An iron–scandium defect pair (Fe_{Ga}–Sc_{Ga}) in wurtzite gallium(III) nitride (space group P63mc) (charge 0, spin 5/2, about C1 symmetry, nucleus: Ga with 4 N at 1.94 to 1.95 Å, 3.16 Å from the atom with the most spin, mean of 2 alike) was studied in HSE06 (remark: the isotropic part lacks core polarization), where its isotropic ⁶⁹Ga hyperfine coupling a equals 6.38 MHz and its axial ⁶⁹Ga hyperfine coupling b (A∥ = a + 2b) equals 0.94 MHz.